Calculated properties

LDA run on perovskite-phase BaTiO3 with Sr occupying 2 of the Ba sites and Hf occupying 2 of the Ti sites in 8 formula units, Cm (No. 8), single SQS cell at zero stress, a ≤ b ≤ c in the pseudocubic setting (remark: not checked against measurements; the cell is polar, so this may be a frozen ferroelectric's response; includes local shifts around the defects) finished: ionic polarization calculated from formal charges = 19.2 μC/cm2
r²SCAN+rVV10 run on rutile TiO2 supercell (16 formula units) with 1 Sc substituting for Ti and 1 Cl for O, space group Cm, lowest-energy configuration sampled, fully relaxed at zero pressure, a ≤ b in the parent rutile frame (remark: not checked against measurements; the rutile cell can't hold a distortion that may lower it; the cell is polar, so this may be a frozen ferroelectric's response; undoped rutile TiO2 comes out much too soft; includes local shifts around the defects) finished: ionic polarization calculated from formal charges = 19.0 μC/cm2
r²SCAN+rVV10 run on perovskite-phase SrZrO3 with Nb occupying 1 of the Zr sites and N occupying 1 of the O sites in 8 formula units, stress-free P1 cell, most stable ordering found, pseudocubic frame with a ≤ b ≤ c (remark: not checked against measurements; the cell is polar, so this may be a frozen ferroelectric's response; includes local shifts around the defects) finished: ionic polarization calculated from formal charges = 5.0 μC/cm2
PBEsol run on layered perovskite Sr5Ti4O13 (Ruddlesden-Popper type) with Zr occupying 2 of the Ti sites in every 2 formula units, lowest arrangement found, stress-free, space group Cc, the ideal Ruddlesden-Popper cell's axes a ≤ b (remark: not checked against measurements; the cell is polar, so this may be a frozen ferroelectric's response; includes local shifts around the defects) finished: ionic polarization calculated from formal charges = 4.2 μC/cm2
LDA run on Sb-doped rutile TiO2 (4 Sb on Ti sites and 1 Ti vacancy per 12 formula units), lowest arrangement found, stress-free, space group Pmm2, the ideal rutile cell's axes a ≤ b (remark: not checked against measurements; the rutile cell can't hold a distortion that may lower it; the cell is polar, so this may be a frozen ferroelectric's response; undoped rutile TiO2 comes out much too soft; includes local shifts around the defects) finished: ionic polarization calculated from formal charges = 6.4 μC/cm2
LDA run on La/Sb co-substituted anatase TiO2 with 1 La and 1 Sb on the Ti sublattice per 16 f.u., lowest-energy configuration found, zero stress, space group Pm, axes of the ideal anatase cell with a ≤ b (remark: not checked against measurements; functionals give different space groups; the cell is polar, so this may be a frozen ferroelectric's response; includes local shifts around the defects) finished: ionic polarization calculated from formal charges = 7.5 μC/cm2
LDA run on perovskite BaTiO3 with 1 Ce for Ti in 8 formula units, stress-free, space group R3m, pseudocubic axes a ≤ b ≤ c (remark: not checked against measurements; the cell is polar, so this may be a frozen ferroelectric's response; includes local shifts around the defects) finished: ionic polarization calculated from formal charges = 24.1 μC/cm2
r²SCAN+rVV10 run on perovskite superlattice with SrTiO3 and SrHfO3 layered parallel to the (001) plane, 3/1 period, free-standing, monoclinic Pc, a_pc ≤ b_pc (remark: not checked against measurements; functionals disagree on how polar it is; the cell is polar, so this may be a frozen ferroelectric's response; its symmetry isn't settled; omits the quantum motion that keeps real SrTiO3 non-polar) finished: ionic polarization calculated from formal charges = 13.0 μC/cm2
PBEsol run on Pb-doped SrTiO3 perovskite (2 Pb replacing Sr per 8 f.u.), one special quasirandom structure relaxed to zero stress, space group Pm, pseudocubic a ≤ b ≤ c (remark: not checked against measurements; the cell is polar, so this may be a frozen ferroelectric's response; its symmetry isn't settled; omits the quantum motion that keeps real SrTiO3 non-polar; includes local shifts around the defects) finished: ionic polarization calculated from formal charges = 21.7 μC/cm2
LDA run on Dy/Ta co-substituted anatase TiO2 with 1 Dy and 1 Ta on the Ti sublattice per 16 f.u., lowest in energy of the arrangements tried, cell shape and volume relaxed, space group P1, parent anatase cell axes with a ≤ b (remark: not checked against measurements; the cell is polar, so this may be a frozen ferroelectric's response; includes local shifts around the defects) finished: ionic polarization calculated from formal charges = 2.6 μC/cm2
r²SCAN+rVV10 run on perovskite SrTiO3 with 2 Na substituting for Sr and 1 O vacancy per 8 formula units, stress-free P1 cell, most stable ordering found, pseudocubic frame with a ≤ b ≤ c (remark: not checked against measurements; the cell is polar, so this may be a frozen ferroelectric's response; its symmetry isn't settled; omits the quantum motion that keeps real SrTiO3 non-polar; includes local shifts around the defects) finished: ionic polarization calculated from formal charges = 9.9 μC/cm2
LDA run on perovskite-phase BaTiO3 with Ta occupying 1 of the Ti sites and N occupying 1 of the O sites in 8 formula units, minimum-energy configuration among those sampled, fully optimized, Cm symmetry, a ≤ b ≤ c in pseudocubic notation (remark: not checked against measurements; the cell is polar, so this may be a frozen ferroelectric's response; includes local shifts around the defects) finished: ionic polarization calculated from formal charges = 17.8 μC/cm2
LDA run on perovskite SrZrO3 with 2 Y substituting for Zr and 1 O vacancy per 8 formula units, cell relaxed to zero stress, most favorable configuration found, in space group Pm, pseudocubic coordinate system with a ≤ b ≤ c (remark: not checked against measurements; the cell is polar, so this may be a frozen ferroelectric's response; includes local shifts around the defects) finished: ionic polarization calculated from formal charges = 3.5 μC/cm2
LDA run on perovskite-phase BaTiO3 with Bi occupying 4 of the Ba sites and Sc occupying 4 of the Ti sites in 8 formula units, one SQS supercell, zero stress, Cc symmetry, a_pc ≤ b_pc ≤ c_pc (remark: not checked against measurements; the cell is polar, so this may be a frozen ferroelectric's response; includes local shifts around the defects) finished: ionic polarization calculated from formal charges = 50.9 μC/cm2
r²SCAN+rVV10 run on rutile TiO2 with 2 W for Ti and 1 Ti vacancy in 16 formula units, lowest arrangement found, stress-free, space group Fmmm, the ideal rutile cell's axes a ≤ b (remark: not checked against measurements; functionals disagree on whether it's polar; undoped rutile TiO2 comes out much too soft; includes local shifts around the defects) finished: ionic polarization calculated from formal charges = 0.0 μC/cm2
r²SCAN+rVV10 run on rutile TiO2 with 2 Sc for Ti and 1 W for Ti in 16 formula units, lowest arrangement found, stress-free, space group Cm, the ideal rutile cell's axes a ≤ b (remark: not checked against measurements; the rutile cell can't hold a distortion that may lower it; functionals disagree on how polar it is; the cell is polar, so this may be a frozen ferroelectric's response; undoped rutile TiO2 comes out much too soft; includes local shifts around the defects) finished: ionic polarization calculated from formal charges = 6.6 μC/cm2